{"compound": "cyclo[CH(O)CH2CH2CHCHCH2CH2CH] adsorbed on Rh(111)", "method": "RPBE//rev-vdW-DF2", "remark": "the same calculation in rev-vdW-DF2 missed its lab check", "formation energy (against H2O(g), CH4(g) and H2(g)) [eV]": 10.50}
{"compound": "CH3C adsorbed on Si-terminated ZrSi2(021) (axes c < a < b)", "method": "rev-vdW-DF2", "remark": "this method missed its lab check", "formation energy (against CH4(g) and H2(g)) [eV]": 1.46}
{"compound": "interstitial H in amorphous In-Ga-Zn oxide (In:Ga:Zn = 1:2:1)", "system": "mean over sites, Fermi level at the conduction band minimum, against ½H2", "method": "r²SCAN", "remark": "a learned potential made the glass; not checked against measurements; some of its traps are shallow in r2SCAN, and may ionise in a larger cell", "formation energy (charge -1) [eV]": 0.72}
{"compound": "Cl-for-O substitution in amorphous In-Zn oxide with 2 In to every 1 Zn", "system": "O site whose first shell was In at 2.07, 2.15, 2.23 and 2.52 Å, electron chemical potential at the CBM, atomic chemical potentials set by ½Cl₂ and ½O₂", "method": "HSE06 (relaxed in HSE06)", "remark": "a learned potential made the glass; not checked against measurements; one site in one model; includes a lasting rearrangement of the glass", "formation energy (charge +1) [eV]": 0.97}
{"compound": "CH3N(C)CH3 adsorbed on Ru(0001)", "method": "optB88-vdW//rev-vdW-DF2", "remark": "the same calculation in rev-vdW-DF2 missed its lab check", "formation energy (against CH4(g), NH3(g) and H2(g)) [eV]": 1.90}
{"compound": "O-site F dopant in a-InGaZnO₄ (270 K/ps quench)", "system": "O site with Ga–O = 1.89 Å and Zn–O = 2.04, 2.04, 2.10 Å before defect formation, EF = E_CBM, chemical potentials from ½F₂ and ½O₂", "method": "HSE06 (relaxed in HSE06)", "remark": "a learned potential made the glass; not checked against measurements; one site in one model; may include the glass's own relaxation; includes a lasting rearrangement of the glass", "formation energy (charge -1) [eV]": 0.15}
{"compound": "CH₃CHC on Co(0001)", "method": "rev-vdW-DF2", "remark": "this method missed its lab check", "formation energy (against CH4(g) and H2(g)) [eV]": 2.45}
{"compound": "interstitial H near the interface of amorphous Al2O3 on amorphous SiO2", "system": "1.5 Å into the amorphous SiO2 from interface 2, bonded to 1 O at charge +1, bonded to 1 Al at charge -1, Fermi level at the VBM of amorphous Al2O3, against H2 molecules", "method": "HISS", "remark": "one site in one model; not checked against measurements", "formation energy (charge +1) [eV]": -4.03, "formation energy (charge 0) [eV]": 2.43}
{"compound": "MoO(CH2CHCH2) adsorbed on Mo(110) precovered with 10.7 O per nm²", "system": "1.12 nm² cell", "method": "optB88-vdW//rev-vdW-DF2", "remark": "the same calculation in rev-vdW-DF2 missed its lab check on clean surfaces; the layer rearranges into a higher form than its reference, and a lower one may exist; the layer has a lower arrangement that the search missed", "formation energy (against Mo(s), CH4(g), H2O(g) and H2(g)) [eV]": 2.02, "change in adsorption energy from the clean surface (positive if weaker) [eV]": 1.64}
{"compound": "H atom in an interstitial position near the boundary between nitrided SiO₂ and 4H-SiC polar faces", "system": "4.9 Å into the 4H-SiC from interface 1, the Si face, (0001), of 4H-SiC against nitrided SiO2, bonded to 1 C + 1 Si at charge +1, bonded to 4 Si at charge -1, Fermi level at the VBM of 4H-SiC, against H2 molecules", "method": "r²SCAN", "remark": "one site in one model; its depth differs with its charge; not checked against measurements", "formation energy (charge -1) [eV]": 3.79}
{"compound": "Ti(N(CH3)2)2(NH3)Cl adsorbed on N/Ti-terminated TiN(100)", "method": "rev-vdW-DF2", "remark": "this method missed its lab check", "formation energy (against Ti(s), CH4(g), NH3(g), HCl(g) and H2(g)) [eV]": -1.55}
{"compound": "N adatom on Ir(111)", "method": "optB88-vdW//rev-vdW-DF2", "remark": "the same calculation in rev-vdW-DF2 missed its lab check", "formation energy (against NH3(g) and H2(g)) [eV]": 0.51}
{"compound": "MoNF4 adsorbed on Mo/N-terminated β-Mo2N(001)", "method": "r2SCAN+rVV10//rev-vdW-DF2", "remark": "the same calculation in rev-vdW-DF2 missed its lab check", "formation energy (against Mo(s), HF(g), NH3(g) and H2(g)) [eV]": -5.74}
{"compound": "CoI on the Co/Si-terminated (100) surface of CoSi", "method": "rev-vdW-DF2", "remark": "this method missed its lab check", "formation energy (against Co(s), HI(g) and H2(g)) [eV]": -1.23}
{"compound": "CCHCHCHC on the Al/Ni-terminated (110) surface of NiAl", "method": "optB88-vdW//rev-vdW-DF2", "remark": "the same calculation in rev-vdW-DF2 missed its lab check", "formation energy (against CH4(g) and H2(g)) [eV]": 6.35}
{"compound": "vacant S site near the amorphous SiO₂/monolayer MoS₂ interface", "system": "1.5 Å into the monolayer MoS2 from interface 2, at a site bonded to 3 Mo, Fermi level at the VBM of monolayer MoS2, against orthorhombic S8", "method": "r2SCAN+rVV10", "remark": "one site in one model; not converged with the cell's size; not checked against measurements", "formation energy (charge 0) [eV]": 2.94, "formation energy (charge -2) [eV]": 6.22}
{"compound": "Ir(CH₃CH(CH₂)CH₃)(CO)₃ adsorbed on a (110)-oriented IrAl substrate with a mixed Al/Ir terminating layer", "method": "RPBE//rev-vdW-DF2", "remark": "the same calculation in rev-vdW-DF2 missed its lab check", "formation energy (against Ir(s), CH4(g), H2O(g) and H2(g)) [eV]": 8.29}
{"compound": "oxygen vacancy in amorphous In–Ga–Zn–O (In:Ga:Zn = 1:3:6)", "system": "site mean, EF set to the CBM, μ = ½E(O₂)", "method": "HSE06 (relaxed in HSE06)", "remark": "a learned potential made the glass; not checked against measurements; some of its traps are shallow in r2SCAN, and may ionise in a larger cell", "formation energy (charge 0) [eV]": 3.65}
{"compound": "interstitial H near the interface of amorphous ZrO2 on amorphous Al2O3", "system": "3.3 Å into the amorphous ZrO2 from interface 1, bonded to 1 O at charge +1, bonded to 2 Zr at charge -1, Fermi level at the VBM of amorphous ZrO2, against H2 molecules", "method": "r²SCAN", "remark": "one site in one model; not checked against measurements", "formation energy (charge +1) [eV]": -2.46, "formation energy (charge 0) [eV]": 2.36, "formation energy (charge -1) [eV]": 3.64}
{"compound": "nitrogen incorporated in place of oxygen in an amorphous oxide of In, Ga and Zn in the atomic ratio 1:1:2", "system": "n-type limit (EF at the CBM), ½N₂ and ½O₂ reservoirs, O site with pre-defect bonds Zn–O 1.96, 1.97, 2.12 Å and In–O 2.17 Å", "method": "r²SCAN", "remark": "a learned potential made the glass; not checked against measurements, and a related check on crystals missed; one site in one model; the holes would rather be in the valence band", "formation energy (charge +1) [eV]": 5.85}
{"compound": "Cl on O's site in amorphous In-Ga oxide (In:Ga = 2:1)", "system": "at an O site originally bonded to Ga at 1.87 Å, Ga at 1.89 Å, In at 2.41 Å, In at 2.47 Å, Fermi level at the conduction band minimum, against ½Cl2 and ½O2", "method": "r²SCAN", "remark": "a learned potential made the glass; not checked against measurements; one site in one model", "formation energy (charge +1) [eV]": 2.00}
{"compound": "oxygen vacancy in amorphous In–Ga–Zn–O (In:Ga:Zn = 5:1:6)", "system": "site mean, EF set to the CBM, μ = ½E(O₂)", "method": "r²SCAN", "remark": "a learned potential made the glass; not checked against measurements; some of its traps are shallow in r2SCAN, and may ionise in a larger cell", "formation energy (charge 0) [eV]": 3.39}
{"compound": "chlorine substituting for oxygen in amorphous In₂O₃", "system": "O site whose first shell was In at 2.12, 2.15, 2.17 and 2.47 Å, electron chemical potential at the CBM, atomic chemical potentials set by ½Cl₂ and ½O₂", "method": "HSE06", "remark": "a learned potential made the glass; not checked against measurements; one site in one model", "formation energy (charge +1) [eV]": 1.03}
{"compound": "cyclo[CCCHCHCHCH] adsorbed on silicon-terminated C54-TiSi₂(111)", "method": "optB88-vdW//rev-vdW-DF2", "remark": "the same calculation in rev-vdW-DF2 missed its lab check", "formation energy (against CH4(g) and H2(g)) [eV]": 6.18}